DFT results

According to SOGGA, ScHfRuCo in No. 216 has a density of states within about 0.2 eV of the Fermi level of 0.413 states/eV per atom and a mean Fermi velocity of 3.925 10⁵ m/s.
According to r2SCAN, YRhAuIn in No. 47 has a density of states within about 0.2 eV of the Fermi level of 0.452 states/eV per atom, a mean Fermi velocity of 6.413 10⁵ m/s, a Drude plasma energy (mean over directions) of 5.620 eV and a resistivity times mean free path, ρλ (mean over directions) of 12.16 10⁻¹⁶ Ω m².
According to HSE06, Sn<sub>2</sub>Pb<sub>3</sub>Si<sub>3</sub> in No. 35 has a density of states within about 0.2 eV of the Fermi level of 0.084 states/eV per atom.
At the PBEsol level, GeSi6C in P3m1 (+0.5% biaxial strain in the (0001) plane) shows a density of states within about 0.2 eV of the Fermi level of 0.109 states/eV per atom, an energy relative to the unstrained cell of 0.581 meV/atom and a mean in-plane stress, positive in tension of 1.014 GPa.